Simulation summary

When Pd5Cu2Au [Immm] is calculated with r2SCAN, the interband ε2 (0.5 eV) is 96, the interband ε2 (0.75 eV) is 55, the interband ε2 (1 eV) is 44, the interband ε2 (1.25 eV) is 33, the interband ε2 (1.5 eV) is 27 and the interband ε2 (2 eV) is 20.